gold (Au) in Fm3̄m, (111) face, 21.2 Å film
functional: WC
average DOS within approximately ±0.2 eV of the Fermi level: 0.299 states/eV per atom